Computed values

crystal, symmetry, system, method, remark, result
gaseous SnHI, -, name: hydridoiodotin, binary-encounter-Bethe (BEB) theory on G0W0 levels//ωB97X-D3(BJ), not checked against measurements, Maxwell-averaged electron ionisation rate coefficient ⟨σv⟩ at Te = 2 eV 8.5e-16 m³/s; Maxwell-averaged electron ionisation rate coefficient ⟨σv⟩ at Te = 3 eV 5.5e-15 m³/s; Maxwell-averaged electron ionisation rate coefficient ⟨σv⟩ at Te = 5 eV 2.8e-14 m³/s; Maxwell-averaged electron ionisation rate coefficient ⟨σv⟩ at Te = 10 eV 1.1e-13 m³/s
monoclinic ZrO2, P21/c, "Ga on Zr's site next to Y on Zr's site, charge -2", r2SCAN, such values missed their lab check, initial-state O 1s core-level binding energy shift relative to the pristine crystal for an atom 4.2 Å from the defect center -0.55 eV